## nickel diffusion in bulk face-centered cubic rhodium
r²SCAN results
remark: this method missed its lab check
activation energy including any defect formation: 3.43 eV

## O diffusion in bulk Ir
RPBE results
remark: the same calculation in r2SCAN missed its lab check
activation energy including any defect formation: 2.63 eV

## interfacial diffusion of Zr along the Ti-terminated Rh(111)–TiN(111) coincidence boundary, 16:13 supercell match, relative rotation 13.9°, with the strain (-0.4% and -0.4%) applied to TiN
RPBE results
remark: the same calculation in r2SCAN missed its lab check; an idealized interface; metastable, as the host can rebuild around the defect
activation energy including any defect formation (along [-101]): 2.90 eV
activation energy including any defect formation (along [1-21]): 2.90 eV
activation energy in the easiest direction minus the bulk's: -0.33 eV
activation energy in the easiest direction minus the bulk's, plus the segregation energy: -0.33 eV

## Co diffusing along the (11-23)[1-100] STGB of hcp Ru
RPBE results
remark: the same calculation in r2SCAN missed its lab check
activation energy including any defect formation (along [1-100]): 1.54 eV